Calculated properties

ordered In$_{0.5}$GaAl$_{0.5}$O$_{3}$ in R3, neutral V$_\text{In}$, relative to the pure elements, supercell of 40 atoms | r2SCAN+rVV10 (remark: doubtful: it includes the strain energy of another functional's geometry) | energy of formation: 8.7 eV
InAl$_{2}$P$_{3}$ in Imm2, neutral Al$_\text{In}$, relative to the pure elements, supercell of 30 atoms | MACE-MPA-0 (machine-learned potential) | energy of formation: -0.7 eV
ordered Sc$_{0.125}$Ga$_{0.5}$Al$_{0.375}$N in Pm, neutral V$_\text{Ga}$ (site 1 of 4), relative to the pure elements, supercell of 32 atoms | DFT-LDA (remark: doubtful: it includes the strain energy of another functional's geometry) | energy of formation: 7.2 eV
Si$_{2}$CGe in P6$_{3}$mc, neutral V$_\text{Si}$ (4-fold site), relative to the pure elements, supercell of 32 atoms | WC (remark: doubtful: it includes the strain energy of another functional's geometry) | energy of formation: -0.1 eV
marcasite-type RuAs2 in Pnnm, neutral As-on-Ru antisite, 24-atom cell, Ru-rich | SCAN (remark: doubtful: it includes the strain energy of another functional's geometry) | energy of formation: 4.9 eV
ordered In$_{0.5}$Al$_{0.5}$N in P3m1, neutral V$_\text{N}$ (next to 3 Al and 1 In), relative to the pure elements, supercell of 36 atoms | GGA-PBEsol | energy of formation: 3.9 eV
PbSb2O6-type strontium metaantimonate in P-31m, neutral V$_\text{O}$, relative to the pure elements, supercell of 27 atoms | r²SCAN | energy of formation: 4.0 eV
Ga$_{3}$YN$_{4}$ in P-43m, neutral Ga$_\text{Y}$, relative to the pure elements, supercell of 32 atoms | GGA-PBEsol | energy of formation: 0.9 eV
TaMo$_{3}$S$_{4}$Se$_{4}$ in P3m1, neutral V$_\text{Se}$ (site 2 of 4), relative to the pure elements, supercell of 36 atoms | optB88-vdW (remark: doubtful: it includes the strain energy of another functional's geometry) | energy of formation: 2.7 eV
CaGaGeH in P3m1, neutral H$_\text{i}$, relative to the pure elements, supercell of 36 atoms | r²SCAN | energy of formation: 1.3 eV
Cd$_{5}$ZnO$_{6}$ in P-3m1, neutral V$_\text{O}$ (site 3 of 3), relative to the pure elements, supercell of 36 atoms | PBE+D3(BJ) (remark: doubtful: it includes the strain energy of another functional's geometry) | energy of formation: 3.0 eV
MoN in P63/mmc, neutral Mo vacancy (site 1 of 2), 32-atom cell, Mo-rich | GGA-PBEsol | energy of formation: 1.5 eV